Computed values

[hybrid DFT (HSE06)] Ti2VS3 (P6322) (remark: doubtful: it includes the strain energy of another functional's geometry): formation energy referenced to the P63/mmc phases of TiS and VS = -0.922 meV/atom